First-principles data

Calculations on Nb$_{5}$Mo$_{3}$ (P4/mmm, tetragonal) with DFT (PBEsol) yield a second-order elastic constant C$_{33}$ of 367.9 GPa, a second-order elastic constant C$_{44}$ of 56.52 GPa, a Voigt-Reuss-Hill Poisson ratio ν$_{VRH}$ of 0.345, a longitudinal sound velocity v$_{l}$ (polycrystalline) of 5.818 km/s, a polycrystalline transverse sound velocity of 2.829 km/s and a Debye characteristic temperature from elastic data of 371.0 K.
Calculations on Ti2PdAgAl2 (P-6m2) with DFT (PBEsol) yield a second-order elastic constant C$_{33}$ of 192.0 GPa, a second-order elastic constant C$_{44}$ of 36.25 GPa, a direction-averaged Drude plasma frequency of 4.211 eV, a ħω_p,ab of 2.392 eV, an intraband plasma energy for polarisation parallel to the c axis of 6.462 eV and a ⟨ρλ⟩ (orientational average) of 10.43 10⁻¹⁶ Ω m².
With DFT (PBEsol), we obtain for LaMnAsO6 (P312) a second-order elastic constant C$_{33}$ of 215.6 GPa, a second-order elastic constant C$_{44}$ of 60.76 GPa, a largest atomic spin magnetic moment of 2.478 μB, a Voigt-Reuss-Hill Poisson ratio ν$_{VRH}$ of 0.327, a longitudinal sound velocity v$_{l}$ (polycrystalline) of 6.650 km/s and a polycrystalline transverse sound velocity of 3.371 km/s.
With DFT (PBEsol), we obtain for MgBeSbH (P3m1, trigonal) a second-order elastic constant C$_{33}$ of 96.85 GPa, a second-order elastic constant C$_{44}$ of 25.77 GPa, a Voigt-Reuss-Hill Poisson ratio ν$_{VRH}$ of 0.312, a longitudinal sound velocity v$_{l}$ (polycrystalline) of 4.666 km/s, a polycrystalline transverse sound velocity of 2.439 km/s and a Debye characteristic temperature from elastic data of 328.1 K.